DFT results

With PET-OMat-S (machine-learned potential), we obtain for trigonal Ta3NbW2C3 (P3m1) a K_0 of 254 GPa.

Calculations on monoclinic ZrW2N3 (Cm) with GGA-PBEsol yield a K_0 of 341 GPa.

With HSE06 hybrid DFT, we obtain for Sc2AuIn (P4/mmm) a K_0 of 88 GPa.

Calculations on Co4Hf3Ga (Im-3m) with MACE-MPA-0 (machine-learned potential) yield a K_0 of 150 GPa.

With HSE06 hybrid DFT, we obtain for tetragonal BaAuZnGa2 (I-4m2) a K_0 of 55 GPa.

With PET-OMat-S (machine-learned potential), we obtain for tetragonal CaSc2Pt3 (P4/mmm) a K_0 of 97 GPa.

Calculations on Sr2Au2ZnSi5 (Amm2) with GGA-PBEsol yield a K_0 of 83 GPa.

Calculations on rhombohedral B4N2PAs (R3m) with SevenNet-l3i5 (machine-learned potential) (remark: doubtful: it relaxed to a cell whose proportions differ from the given one's by over 8%) yield a K_0 of 198 GPa.

Calculations on tetragonal ZrMoN (P4/nmm) with MACE-MPA-0 (machine-learned potential) yield a K_0 of 265 GPa.

Calculations on CoNiAl2 (Cm) with GGA-PBEsol yield a K_0 of 173 GPa.

Calculations on tetragonal GePbS4 (I-4) with GGA-PBEsol yield a K_0 of 14 GPa.

Calculations on trigonal Ca2SnSe3 (P-3m1) with GGA-PBEsol yield a K_0 of 53 GPa.

With MACE-MPA-0+D3(BJ) (machine-learned potential), we obtain for monoclinic Zn3AsCl2I (Pm) a K_0 of 30 GPa.

With GGA-PBEsol, we obtain for Ca2YMg3 (P4/mmm) a K_0 of 31 GPa.

Calculations on cubic Ta2TiIr (Fm-3m) with GGA-PBEsol yield a K_0 of 237 GPa.

Calculations on BaRhAl4Si2 (P4/mmm) with GGA-PBEsol yield a K_0 of 93 GPa.

With PET-OMAD-S (machine-learned potential), we obtain for rhombohedral Cd4ZnS3Se2 (R3m) a K_0 of 58 GPa.

Calculations on cubic ZrAl3 with PET-OMAD-S (machine-learned potential) yield a K_0 of 95 GPa.

With MACE-MPA-0 (machine-learned potential), we obtain for trigonal Ge4TeSe7 (P3m1) a K_0 of 23 GPa.

With GGA-PBEsol, we obtain for Ti2HfMo2 (R-3m) a K_0 of 159 GPa.

With vdW-DF3-opt1, we obtain for MgY2Ag (P4/mmm) a K_0 of 56 GPa.

With GGA-PBEsol, we obtain for Lu4SnC2Sb (P-6m2) a K_0 of 95 GPa.

With PET-OMAD-S (machine-learned potential), we obtain for orthorhombic CuSi2P3 (Imm2) a K_0 of 102 GPa.

Calculations on Sr2Pb2Ge2Sb3As (Cm) with GGA-PBEsol yield a K_0 of 41 GPa.

With GGA-PBEsol, we obtain for BaMgGa3 (I-4m2) a K_0 of 48 GPa.

Calculations on RbK2TlCl4 (P2/m) with SevenNet-l3i5 (machine-learned potential) yield a K_0 of 16 GPa.

Calculations on tetragonal Cu2NiCo (P4/mmm) with GGA-PBEsol yield a K_0 of 194 GPa.

With GGA-PBEsol, we obtain for cubic W3Ir (Pm-3n) a K_0 of 337 GPa.

With rVV10, we obtain for rhombohedral HfZr3I8 (R3m) a K_0 of 32 GPa.

Calculations on cubic HfAg3S4 (P-43m) with PET-OMat-S (machine-learned potential) yield a K_0 of 22 GPa.

With rVV10, we obtain for rhombohedral Sc2Se2Te (R-3m) a K_0 of 35 GPa.

With GGA-PBEsol, we obtain for orthorhombic LuTaN2O (Ima2) a K_0 of 230 GPa.